First-principles data

Within BEEF-vdW on rev-vdW-DF2 geometries, an ordered monolayer of the thiol C12H10S (R-SH → RS* + H*, R = biphenyl-4-yl, H* on a surface anion) on adsorbate-free rutile-type SnO$_{2}$(110) (4.66 molecules/nm², 2 per cell) (remark: not checked against measurements; sensitive to the slab's thickness) is found to have a reaction energy per molecule relative to the uncoated surface and gas-phase molecules (negative = favorable) of -1.20 eV.

interstitial-type O defect near the boundary of a SiO$_{2}$ layer on Si$_{3}$N$_{4}$ (1.5 Å inside a-Si$_{3}$N$_{4}$ from interface 2, Si coordination number 3 (q = +2) and 2 (q = -2)) was studied in HSE06 (remark: one site in one model; a metastable level; the defect moves or rebonds away from this site; its depth differs with its charge; this method missed its lab check; includes rebonding), where its vertical defect level above the valence band edge of amorphous Si$_{3}$N$_{4}$, charge state -1 to -2 equals 2.95 eV, its structural relaxation energy after vertical charging, q = -1 to q = -2 equals 1.31 eV, its vertical defect level above the valence band edge of amorphous Si$_{3}$N$_{4}$, charge state -2 to -1 equals 0.58 eV, its structural relaxation energy after vertical charging, q = -2 to q = -1 equals 1.06 eV and its configuration-coordinate difference ΔQ between the -1 and -2 charge states equals 3.0 amu^½ Å.

the formation of Zr(OH)$_{3}$(OC(O)(CH$_{3}$)) and Zr(OH)$_{4}$ from Zr(OH)$_{3}$(OZr(OH)$_{3}$) and CH$_{3}$COOH in water (in pure water, 1 M undissociated molecules, continuum solvation only) was studied in DLPNO-CCSD(T)/CBS//B3LYP-D4 plus ωB97M-V/SMD solvation (remark: checked against only a few measurements), where its change in Gibbs energy on reaction at 25 °C equals 16.2 kJ/mol.

The band of the O-H stretch of OH bonded to Hf (the highest in wavenumber of 3 such; one mode per cell) at the reacting site after the step O-HfCl(OH)2* + H2O → O-Hf(OH)3* + HCl (earlier: HfCl4 binds at O-H and loses Cl as HCl, then H2O replaces the grafted group's Cl with OH, releasing HCl (twice)) on (101) surface of α-cristobalite SiO$_{2}$ with 4.9 Q³ silanols/nm² (A$_{cell}$ = 1.6 nm²) was studied in rev-vdW-DF2 (remark: such values missed their lab check in r2SCAN+rVV10; the product may have lower forms), where its harmonic vibrational wavenumber ν̃ equals 3804 1/cm.

Within HISS, the Va$_{Y}$ defect in cubic Y$_{2}$O$_{3}$ (Y site with 6 O ligands, mean bond length 2.28 Å, net spin moment 1 μB when the charge is -2 and 0 μB when it is -3) (remark: one charge is never the lowest (negative U); the host also self-traps holes; such barriers missed their lab check, and real ones can be far lower) is found to have a non-radiative hole-capture barrier by Marcus theory, starting from charge state -3 of 0.11 eV.

ZnO (P63mc) with V on 6.25% of the Zn sites (2.6×10²¹ cm⁻³) (periodic array of neutral dopants, at the undoped r2SCAN lattice, no spin-orbit coupling) was studied in HSE06 on r2SCAN geometries (remark: this method missed its lab check), where its rigid-band optical mass m*$_{opt}$ along c of the undoped crystal at matched electron density equals 0.538 m_e and its optical effective mass perpendicular to the c axis (undoped host, rigid bands, same electron concentration) equals 0.557 m_e.

Within r2SCAN+rVV10, the reaction O-H* + Ti(OMe)4 → O-Ti(OMe)3* + MeOH (first ligand exchange) on anatase TiO$_{2}$(001) with a terminal hydroxyl coverage of 4.7 OH/nm² (lateral cell area of 1.28 nm²) (remark: this method missed its lab check on barriers; a higher saddle may lie on the way) is found to have a ΔE‡ (from the adsorbed state) of 0.88 eV, a saddle-point energy relative to the separated reactants of -1.46 eV, a reverse barrier from the adsorbed products of 0.10 eV and an overall energy barrier including desorption (largest rise from any state to a later one) of 1.21 eV.

The band of the N-H stretch of hydrogen-bonded NH bonded to two Si (one mode per cell) at the reacting site before the step O-H* + SiMe3(NMe2) → O-SiMe3* + HNMe2 on β-Si3N4(0001) with 6.0 OH and 6.0 NH per nm² (1.5 nm² cell) was studied in PBEsol (remark: such values missed their lab check in r2SCAN+rVV10), where its harmonic vibrational wavenumber ν̃ equals 3222 1/cm.

Within PBE0-D3(BJ)/SMD//B3LYP-D4 with no outer waters, the aqueous conversion of [Ru(C2H6NO)(C2H7NO)(H2O)2]²⁺ (octahedral, doublet, ligand bound by 1 alcohol O, 1 alcohol OH and 2 amine N, protonated at coordinated alcohol O) to [Ru(C2H6NO)(C2H7NO)(H2O)3]²⁺ (octahedral, doublet, ligand bound by 1 alcohol O and 2 amine N, protonated at alcohol O) (balanced by liquid water; ligand, in any protonation state: ethanolamine) (remark: not checked against measurements) is found to have a standard Gibbs energy change (ΔG°, 25 °C) of 24.6 kJ/mol.

a Si vacancy near the SiO$_{2}$ interface on both polar faces of 4H-SiC (model 3) (Si-face 4H-SiC (0001) with SiO$_{2}$, interface 1, site 0.6 Å inside the 4H-SiC bonded to 3 C atoms and 1 O atoms) was studied in HSE06 (remark: one site in one model; includes a wider rearrangement of the stack; this method missed its lab check), where its (-2/-3) charge transition level above the VBM of 4H-SiC equals 2.97 eV, its -2/-3 defect level measured down from the conduction-band bottom of 4H-SiC equals 0.16 eV, its (-2/-3) charge transition level above the VBM of amorphous SiO$_{2}$ equals 5.49 eV and its (-2/-3) charge transition level below the CBM of amorphous SiO$_{2}$ equals 1.98 eV.

Within DD-PBE0 on HSE06 geometries, Ca$_{Ga}$–Li$_{Ga}$ in β-Ga$_{2}$O$_{3}$ in C2/m (charge -2, spin 1/2, on the Ga site with 4 O at a mean 1.84 Å and the Ga site with 6 O at a mean 2.00 Å, about C1 symmetry, nucleus: Ga with 6 O at 1.84 to 2.12 Å, 4.14 Å from the atom with the most spin) (remark: the isotropic part lacks core polarization) is found to have an isotropic hyperfine parameter a(⁶⁹Ga) of -6.31 MHz and a ⁶⁹Ga anisotropic hyperfine parameter b (A∥ = a + 2b) of 0.50 MHz.

Within r2SCAN on r2SCAN+rVV10 geometries, a surface Si atom (bonded to H, 3 Co and 3 Si, and to Si of the adsorbate; 0.1 Å below the adsorbate-free surface's top heavy atom) beside intact adsorbed SiH3 on clean Si-Co-Si trilayer-terminated CoSi$_{2}$(111) (at a coverage of 0.91/nm²) is found to have a Bader charge on Si in the ground state of 0.85 e and a Q$_{Bader}$ of Si (final state, incl. core-hole charge) of -0.20 e.

Within r2SCAN on HSE06 geometries, Y$_{Al}$–Zn$_{Al}$ in sapphire (Al$_{2}$O$_{3}$) (charge 0, spin 1/2, about C1 symmetry, nucleus: O with 2 Al at 1.83 to 1.90 Å, 1 Zn at 2.05 Å and 1 Y at 2.10 Å, 2.3 Å from the atom with the most spin) (remark: in a test radical the isotropic part was over 25% off the all-electron value) is found to have an isotropic ¹⁷O HFCC of -48.7 MHz and an A$_{dip}$(¹⁷O) (A∥ = A$_{iso}$ + 2A_dip) of -31.0 MHz.

Within rev-vdW-DF2, the reaction CCHCHCHCC* → CCCHCHCC* + H* on Rh(100) is found to have a breaking C-H bond distance at the TS of 1.55 Å, an imaginary frequency of the transition state (magnitude, rigid slab) of 800 1/cm, a net Bader charge of the adsorbate at the transition state of -0.94 e and a ZPVE correction to the forward barrier height of -0.16 eV.

Within r2SCAN ΔSCF, Y on La's site next to Zr on La's site in hexagonal La2O3 in P-3m1 (charge +1, on the O site with 4 La at 2.37 to 2.45 Å, atom: Zr with 6 O at 2.11 to 2.21 Å, part of the defect) (remark: such values missed their lab check, which had only other elements) is found to have a Zr 3d XPS chemical shift vs. Zr on the La site (q = +1) of -0.06 eV, an initial-state term of ΔE$_{B}$(Zr 3d) (reference: Zr on the La site, defect charge +1) of -0.14 eV and a final-state component of the Zr 3d CLS (vs. Zr_La with q = +1) of 0.08 eV.

Al(C$_{2}$H$_{5}$)Cl* dissociation to Al(C$_{2}$H$_{5}$)* + Cl* on the RuAl(110) surface exposing both Al and Ru was studied in optB88-vdW//rev-vdW-DF2 (remark: the same calculation in rev-vdW-DF2 missed its lab check), where its forward barrier E$_{a}$,fwd, referenced to the adsorbed reactant equals 0.14 eV.

Within LC-ωPBE-D3(BJ)/SMD//B3LYP-D4, the aqueous cleavage of the Si-C bond of SiF3-CH=CH2 (a cluster model of a low-k film, as made or after a plasma) by water (+3 explicit H2O, pure H2O, associative) (remark: this method missed its lab check) is found to have a G$_{rel}$ of the reactant complex (RC) at 25 °C, with the infinitely separated reactants set to zero of 31.1 kJ/mol, a ΔG$_{TS1}$ relative to the sum of the isolated reactants (Si–O bond making, T = 25 °C) of 34.2 kJ/mol, a relative free energy ΔG of the adduct IM1 at 25 °C (separated reactants taken as zero) of 19.2 kJ/mol, a G(TS2) − G(separated reactants) for H transfer at 25 °C of 18.2 kJ/mol, a second-intermediate free energy referenced to the free reactants (adduct, 25 °C) of 19.0 kJ/mol and a Gibbs energy of the third transition state relative to the separated reactants (Si-O forms, Si-C breaks and 2 H transfers, 25 °C) of 114.8 kJ/mol.

Within rev-vdW-DF2 with HSE06 band edges, the Na$_{Zn}$ defect in zincblende ZnS in F$\bar{4}$3m (each chemical potential set to the energy per atom of the pure element) (remark: not checked against measurements) is found to have a midgap formation energy of 0.52 eV and a stable charge state q at midgap E$_{F}$ of -1 e.

Within r2SCAN, an O atom (bonded to 2 In and 1 Ga; 1.76 Å from the defect) at interstitial H (charge +1; as a hydroxyl; nearest metals Zn at 2.4 Å, Zn at 2.4 Å, Zn at 2.7 Å, In at 2.8 Å and Ga at 2.9 Å) in low-density a-InGaZnO$_{4}$ (ρ = 5.24 g/cm³) (remark: not checked against measurements; a learned potential made the glass; includes a lasting rearrangement of the glass; without the cell's charged background, about 0.2 eV higher per unit of positive charge; with the core hole its sign may differ) is found to have an O 1s binding energy shift in the initial-state approximation, relative to the O mean in the pristine film of -0.31 eV and an initial-state O 1s core-level binding energy shift relative to the same atom in the defect-free structure of 0.32 eV.

Substitutional Ir on the Al site at the 1/2⟨110⟩ 60° dislocation in Al in Fm$\bar{3}$m (b = 1/2⟨110⟩, ξ ∥ ⟨110⟩, (111) glide plane, defect repeated periodically every 8.5 Å along the line) was studied in RPBE on PBEsol geometries (remark: the same calculation in r2SCAN missed its lab check), where its defect–dislocation binding energy, positive for attraction equals 0.31 eV.

An O atom (bonded to 1 In and 2 Ga; 3.90 Å from the defect) at an O vacancy (charge +2; the missing O was bonded to 2 In, 1 Ga and 1 Zn; nearest metals In at 2.3 Å, In at 2.3 Å, Ga at 2.3 Å, Zn at 2.4 Å and Ga at 3.6 Å) in amorphous indium gallium zinc oxide with an atomic ratio of In:Ga:Zn = 3:2:1 was studied in r2SCAN (remark: not checked against measurements; a learned potential made the glass; includes a lasting rearrangement of the glass; without the cell's charged background, about 0.2 eV higher per unit of positive charge; with the core hole its sign may differ), where its O 1s binding energy shift in the initial-state approximation, relative to the O mean in the pristine film equals 0.22 eV and its initial-state O 1s core-level binding energy shift relative to the same atom in the defect-free structure equals 0.34 eV.

Within r2SCAN with half a core hole, an O atom (neighbours In at 2.04 Å (which has 5 O), Zn at 2.06 Å (5 O), Zn at 2.12 Å (4 O), In at 2.13 Å (5 O)) in amorphous In-Zn-O with In:Zn = 1:2 (sample 2, generated by quenching, no defect introduced, smeared by 1 eV, energy axis anchored to the peak position measured for ZnO) (remark: such values missed their lab check; a learned potential made the glass) is found to have an O K-edge absorption threshold (taken at a cross-section of 0.25 Mb) of 531.66 eV, a centroid energy of the O K-edge absorption spectrum between 528 and 548 eV of 538.60 eV, an O K-edge XAS peak position (1st of 3 peaks) of 533.4 eV, an E$_{peak}$ (O K-edge XAS, 2nd of 3 peaks) of 535.2 eV and an E$_{peak}$ (O K-edge absorption, peak 3 of 3) of 542.4 eV.

Diffusion of interstitial zinc in Ti$_{2}$AlC in P6$_{3}$/mmc was studied in r2SCAN, where its Bader charge on Zn in the most stable configuration equals -2.17 e, its m_Zn, lowest-energy state equals 0 μ_B, its ΔV$_{rel}$ (ground state) equals 9.8 Å³, its minimum Zn-Al distance in the ground state equals 2.29 Å and its minimum Zn-Ti distance in the ground state equals 2.85 Å.

An N atom (bonded to 2 Al at 1.83 to 2.02 Å and 2 Ga at 1.90 Å; 4.6 Å from the defect's centre; 1.3 Å into the Al0.25Ga0.75N from the interface at the N face (000-1) of Al0.25Ga0.75N) at an N vacancy (charge 0; spin moment 1 μB; 5.8 Å into the Al0.25Ga0.75N from the interface at the N face (000-1) of Al0.25Ga0.75N) in a stack of Si$_{3}$N$_{4}$/Al$_{0.25}$Ga$_{0.75}$N structure with polar interfaces was studied in r2SCAN ΔSCF on HSE06 geometries (remark: atoms' shifts narrowly missed their lab check; one small model of the interface; the mean of any spin-split line), where its N 1s CLS vs. the mean BE in the defect-free Al$_{0.25}$Ga$_{0.75}$N interior equals -0.27 eV.